| formula | space group | case | theory | remark | result |
|---|---|---|---|---|---|
| Au2MgMn | P4/mmm, #123 | (110) face, 9.1 Å slab | DFT (PBEsol) | - | density of states within about 0.2 eV of the Fermi level 0.503 states/eV per atom; spin polarisation near the Fermi level -22.65 %; largest spin moment on one atom 4.118 μB |
| PRhTa | Pnma, #62 | (001) face, 10.7 Å slab | PET-MAD-S 1.6 (machine-learned potential) | - | surface energy 2.2 J/m² |
| H4N2Sr | I41/amd, #141 | (001) face, 10.9 Å slab | r2SCAN meta-GGA | - | electron affinity 1.5 eV |
| MoRh4Pt4 | I4/mmm | (110) surface, 11.5 Å film | SOGGA | doubtful: it includes the strain energy of another functional's geometry | surface energy 2.6 J/m² |
| O2Ti5 | C2/c, #15 | (001) face, 10.7 Å slab | r2SCAN+rVV10 | - | work function 3.1 eV |
| ZrAg2 | I4/mmm | (100) surface, 7.0 Å film | HSE06 hybrid DFT | - | work function 3.6 eV |
| Ca2GaSi | Amm2, #38 | (110) face, 8.9 Å slab | DFT (PBEsol) | - | work function 3.4 eV |
| AgBa2Sn4Zn3 | P-4m2, #115 | neutral vacant Sn site (Va_Sn) (site 3 of 3), 30 atoms per supercell, pure elements as reference | HSE06 hybrid DFT | doubtful: it includes the strain energy of another functional's geometry | defect formation energy 1.7 eV |
| diniobium carbide | P-3m1, #164 | C-site Si (Si_C), 1 out of 9 | DFT (PBEsol) | - | density of states within about 0.4 eV of the Fermi level 0.547 states/eV per atom |
| CuGe2Sc2 | C2/m, #12 | - | r2SCAN+SOC | - | density of states within about 0.4 eV of the Fermi level 0.534 states/eV per atom |
| zinc metasilicate | R3m, #160 | Zn-site In (In_Zn), 1 out of 7 | MACE-MPA-0 (machine-learned potential) | - | substitution energy 0.3 eV |
| Hf2S4Se2Sn | Cm, #8 | - | PET-MAD-S 1.6+D3(BJ) (machine-learned potential) | - | energy of formation -1.3 eV per atom |